Simulation summary

HSE gives Cd on Si's site in beta-Si3N4 (space group P63/m) (in its lowest form at each charge) (remark: the spin is unsure; not checked against measurements) a relaxation volume (charge 0) of 15.7 Å³. r²SCAN+rVV10 predicts that the etch step (*O)2SiF2 + CF2(g) → (*O)SiF2-CF2-*O (CF2 inserting into the Si-O back bond) on α-quartz SiO₂(0001) with a silanol number of 9.7 OH/nm² (all geminal) (1.44 nm² cell) (remark: this method missed its lab check on barriers; a higher saddle may lie on the way) has an activation barrier (from the adsorbed state) of 1.09 eV, a transition-state energy (relative to the separated reactants) of 0.58 eV and a reverse barrier of 1.00 eV. ωB97M-V/SMD//B3LYP-D4 gives the aqueous cleavage of the As-O bond of As(OH)2-OAs(OH)2 (a cluster model of the native oxide of a III-V compound of As) by HCl (3 further explicit waters, etchant at 1 mol/L, its parts already together, direct path with no adduct) (remark: this method missed its lab check; the change with temperature is unreliable) a Gibbs energy barrier at 80 °C (largest rise from the reactants or any minimum reached first) of 60.9 kJ/mol and a log10 of the Eyring rate per bond in s⁻¹ (80 °C, 1 mol/L of preassociated etchant) of 3.9. r²SCAN on HSE06 geometries gives the B-vacancy pair (BAl–VAl) in wurtzite AlN (charge 0, spin 3/2, about C1 symmetry, nucleus: N with 3 Al at 1.85 Å, 3.42 Å from the atom with the most spin) (remark: in a test radical the isotropic part was over 25% off the all-electron value) an isotropic ¹⁴N hyperfine coupling a of 13.4 MHz and an axial ¹⁴N hyperfine coupling b (A∥ = a + 2b) of 7.48 MHz. ωB97M-V//ωB97X-D3(BJ) gives the fragmentation pathway [MoBr₂(CO)₄]⁺ → MoBr(CO)₄ + [Br]⁺ (gas phase) (remark: not checked against measurements) a dissociation energy at 0 K of 6.38 eV. LAK on r²SCAN geometries predicts that an O atom (bonded to 1 In, 1 Ga and 1 Zn; 3.42 Å from the defect) at an O vacancy holding one H (charge +1; as H on metal; the missing O was bonded to 2 Ga and 1 Zn; nearest metals Ga at 1.8 Å, Ga at 1.9 Å, Zn at 2.6 Å, Zn at 3.0 Å and Zn at 3.2 Å) in a-InGaZnO₄ at a low density of 5.24 g/cm³ (remark: such values missed their lab check; a learned potential made the glass) has a quadrupole coupling C_Q of ¹⁷O of 4.95 MHz. B2GP-PLYP-D3(BJ)//ωB97X-D3(BJ) predicts that the gas-phase dissociative ionization e⁻ + Pt(MeCp)Me3 → PtMe3⁺ + MeCp + 2 e⁻ (remark: not checked against measurements) has a thermochemical threshold energy at 0 K of 9.92 eV. r²SCAN with half a core hole predicts that an O atom (neighbours In at 2.11 Å (which has 5 O), In at 2.22 Å (6 O), In at 2.23 Å (6 O), In at 2.26 Å (6 O)) in amorphous In2O3 (defect-free, quenched sample 1, 1 eV broadening, energy scale calibrated to ZnO's measured peak) (remark: not checked against measurements; a learned potential made the glass) has a peak cross-section of the O K-edge absorption (1st of 2 peaks) of 1.20 Mb and a peak cross-section of the O K-edge absorption (2nd of 2 peaks) of 0.87 Mb. B2GP-PLYP-D3(BJ)//ωB97X-D3(BJ) predicts that gas-phase TaHCl fragmenting into TaCl and atomic hydrogen (remark: not checked against measurements; includes a large, rough spin-orbit shift; a ground state's spin is unsure; spin-contaminated) has a bond dissociation energy at 0 K of 2.83 eV. optB88-vdW//rev-vdW-DF2 gives the reaction CH3CCHCCH2* → CH2CCHCCH2* + H* on Al-terminated θ-CuAl2(001) (remark: the same calculation in rev-vdW-DF2 missed its lab check) an activation barrier from the adsorbed reactant of 1.03 eV. PBEsol on rescaled r²SCAN geometries gives a free-standing 0.59 nm thick (101) film of WSi₂ (space group I4/mmm, No. 139) (6 atomic layers, both faces Si-terminated and cut 0.99 Å above the next W layer, 300 K, current along [1-1-1]) (remark: not checked against measurements) a ballistic conductance per width (Fermi level shifted by -0.2 eV) of 5.16 G₀/nm, a ballistic conductance per width (Fermi level shifted by -0.1 eV) of 5.58 G₀/nm, a ballistic conductance per width (Fermi level shifted by +0.1 eV) of 5.12 G₀/nm and a ballistic conductance per width (Fermi level shifted by +0.2 eV) of 3.96 G₀/nm. PBE0-D3(BJ)//ωB97X-D3(BJ) predicts that the gas-phase dissociative ionization e⁻ + AlHMeCl → AlHCl + CH3⁺ + 2 e⁻ (remark: not checked against measurements) has a thermochemical threshold energy at 0 K of 13.37 eV. r²SCAN+rVV10 predicts that Cr/1T-ZrS₂ monolayer with one upper-face S monovacancy (one Cr atom, no substrate) (at the transition state for passing through) has a deformation energy of the sheet of 3.21 eV. transition-state theory on r²SCAN-D4//PBE0-D3(BJ) gives the gas-phase reaction Sb(NHtBu)3 → Sb(NH2)(NHtBu)2 + Me2C=CH2 (remark: not checked against measurements) a log10 of the high-pressure rate constant in s⁻¹ (200 °C) of -15.6, a log10 of the high-pressure rate constant in s⁻¹ (300 °C) of -10.6 and a log10 of the high-pressure rate constant in s⁻¹ (400 °C) of -7.0. harmonic transition-state theory on optB88-vdW//rev-vdW-DF2 predicts that the dissociation step *CCC → *C2 + *C on the (111) facet of Al₃Sc terminated by both Al and Sc (remark: the same calculation in rev-vdW-DF2 missed its lab check on barriers; an adsorbed atom has sunk below the surface; the surface itself rearranges) has a log10 of the backward rate constant in s⁻¹ (300 °C, per site at unit coverages) of -1.0. scalar-relativistic Hartree-Fock gives the isolated neutral Co–Ta diatomic system (lowest electronic state found, relative to the separate atoms) (remark: not checked against measurements) an interaction energy (0.7 Å apart) of 692.9 eV, an interaction energy (0.8 Å apart) of 383.6 eV and an interaction energy (0.9 Å apart) of 220.5 eV. r²SCAN + T-matrix and Boltzmann transport gives the Ar interstitial (Arᵢ) in Si-I (neutral, 1e20 defects/cm³) (remark: this method missed its lab check) a mean phonon-defect scattering rate from the force-constant change alone (1 THz) of 0.064 ns⁻¹, a mean phonon-defect scattering rate from the force-constant change alone (1.5 THz) of 0.33 ns⁻¹, a mean phonon-defect scattering rate from the force-constant change alone (2 THz) of 1.1 ns⁻¹, a mean phonon-defect scattering rate from the force-constant change alone (3 THz) of 8.1 ns⁻¹, a mean phonon-defect scattering rate from the force-constant change alone (4 THz) of 68 ns⁻¹ and a mean phonon-defect scattering rate from the force-constant change alone (6 THz) of 140 ns⁻¹. rev-vdW-DF2 gives the surface reaction NH₃* → NH₂* + H* over Ru(0001) in the presence of 2.5 adsorbed acac groups per nm² (1.59 nm² cell, acac: acetylacetonate) (remark: not checked against measurements) a reaction energy (each species adsorbed separately) of 0.22 eV. DLPNO-CCSD(T)/CBS//B3LYP-D4 plus ωB97M-V/SMD solvation with no outer waters predicts that the aqueous equilibrium [Au(H2O)2]⁺ + S2O3²⁻ ⇌ [Au(S2O3)(H2O)]⁻ + H2O (ligand, in any protonation state: thiosulfate) (remark: the same calculation in ωB97M-V/SMD missed its lab check; the method's mean absolute error on like measurements is 9.5 log units) has a log10 of the binding constant at 25 °C of 28.8. CCSD(T)//ωB97X-D3(BJ) gives the gas-phase DEA pathway from ReO(OH) to the fragment anion OH⁻ and its neutral counterpart ReO (remark: not checked against measurements; some of this molecule's thresholds have a large triples correction; a ground state's spin is unsure; lacks the spin-orbit correction) a thermochemical threshold energy at 0 K of 3.19 eV. ωB97X-D3(BJ) predicts that the gas-phase abstraction Ru(CH2CHCHCH2)(PhEt) + H → Ru(cyclo[C(CH2CH2)CHCHCHCHCH])(CH2CHCHCH2) + H2 (PhEt: ethylbenzene) has an activation entropy at 298 K and 1 bar (from separated reactants, doublet path) of -102.3 J/(mol K) and a zero-point contribution to the activation enthalpy (from separated reactants, doublet path) of -5.9 kJ/mol. HSE gives wurtzite GaN alloyed with Ca and Ti at 8.33% and 8.33% of the cation sites, respectively (stress-free, one quasi-random Ga40Ca4Ti4N48 cell) (remark: not checked against measurements) a longitudinal sound speed along c at open circuit of 7.56 km/s. PBE0-D3(BJ)//ωB97X-D3(BJ) predicts that the gas-phase dissociative ionization e⁻ + SnH2(OH2) → SnH(OH2)⁺ + H + 2 e⁻ (remark: not checked against measurements) has a thermochemical threshold energy at 0 K of 8.91 eV. r²SCAN+rVV10 predicts that Sc-doped polar orthorhombic ZrO₂ (Pca2₁) with Sc on 6.25% of cation sites and charge-compensating vacancies on 1.56% of O sites ((111) film at +2% biaxial strain, one quasi-random Zr30Sc2O63 cell) has a mean Bader charge of Sc of 2.12 e, a mean Bader charge of Zr of 2.69 e and a mean Bader charge of O of -1.35 e. DD-RSH-CAM gives Co on Ga's site in wurtzite GaN (space group P63mc) (remark: this method missed its lab check on levels) an emission width at 300 K (electron capture at charge 0) of 0.54 eV. r²SCAN-D4/SMD//B3LYP-D4 gives the Ge–Ge bond-breaking reaction between water and Ge(SiH₃)₂(OH)-GeH₃ (a cluster representing SiGe) under aqueous conditions (3 further explicit waters, in pure water, associative path) (remark: this method missed its lab check) a Gibbs energy of the reactant complex relative to the separated reactants (25 °C) of 12.1 kJ/mol, a Gibbs energy of the first intermediate relative to the separated reactants (adduct, 25 °C) of 116.3 kJ/mol, a Gibbs energy of the second transition state relative to the separated reactants (Ge-Ge breaks, 25 °C) of 135.9 kJ/mol, a Gibbs energy of the second intermediate relative to the separated reactants (with the bond broken and a new group on the center, 25 °C) of 131.0 kJ/mol, a Gibbs energy of the third intermediate relative to the separated reactants (with the bond broken and a new group on the center, 25 °C) of 124.6 kJ/mol and a Gibbs energy of the product complex relative to the separated reactants (25 °C) of 21.7 kJ/mol. HSE gives O vacancy with added H near the amorphous HfO₂/amorphous In₂O₃ interface (1.3 Å into the amorphous In2O3 from interface 1) (remark: one site in one model; a nearby site is lower; a lower state of another sort isn't counted; a lower structure may be missing; the passivant doesn't stay bonded at the defect; its depth differs with its charge; not checked against measurements) a passivation reaction energy (negative if exothermic) exchanging atoms with H2 molecules (Fermi level at mid-gap of amorphous In2O3) of -2.06 eV. optB88-vdW//rev-vdW-DF2 predicts that the reaction CH3CHCH* → CH3CCH* + H* on Sc/Si-terminated ScSi(010) (axes c < a < b) (remark: not checked against measurements; the program warned about an electronic state) has a reaction energy (each species adsorbed separately) of 0.28 eV. RPBE on r²SCAN+rVV10 geometries predicts that one Fe atom on free-standing monolayer 1H-MoS2 with two S vacancies, one in each face and as close as they can be (remark: the same calculation in r2SCAN+rVV10 missed its lab check) has a binding energy (at its deepest site, against the free atom, positive if bound) of 2.89 eV, an energy relative to the free atom (at the transition state for passing through) of -0.34 eV, an energy relative to an adatom on the pristine sheet (at its deepest site) of -1.32 eV and an energy relative to an adatom on the pristine sheet (at the transition state for passing through) of 1.23 eV. scalar-relativistic PBE0 predicts that the isolated neutral Pd–Sn diatomic system (lowest electronic state found, head-on collision, by centre-of-mass energy) (remark: not checked against measurements) has a distance of closest approach (at 1000 eV) of 0.712 Å and a distance of closest approach (at 3000 eV) of 0.515 Å. ωB97X-D3(BJ) predicts that the transition state of the gas-phase protolysis SiH3N(CH3)2 + N2H4 → SiH2(N(CH3)2)(NHNH2) + H2 (singlet path) has a H-H distance (forming bond) of 1.12 Å and a H-H Mayer bond order (forming bond) of 0.43. ωB97M-V//ωB97X-D3(BJ) predicts that gaseous FeI(CO)2 (name: dicarbonyliodoiron) (remark: spin-contaminated) has a change in the anion's energy on relaxing from the neutral's geometry of -0.46 eV.